compound & space group & system & theory & calculated minimum vertical band gap [eV] \\
\hline
Sc2GaN3 & I4/mmm & (001) surface, 6.6 Å film & DFT-PBE & 0.969 \\